Compound	Symmetry	System	Method	Ionisation energy [eV]
Sn2BiSbTe5	Cm	(010) surface, 9.3 Å film	PBEsol	4.39